According to HSE06 on r2SCAN+rVV10 geometries, an unsupported 8-cation-layer Hf0.5Zr0.5O2 (110) slab cleaved from the tetragonal P42/nmc phase (indexed on a 3.6 × 3.6 × 5.2 Å cell, Hf and Zr in alternate planes, with 2 H2O taken up on each face per 26 Å² cell) (remark: not checked against measurements; the bare film is only metastable; it may have no barrier to the lower form; sensitive to the arrangement of H; only metastable) has a shift in bulk-based ionization potential from the bare-slab value (averaged over both surfaces) of -1.97 eV.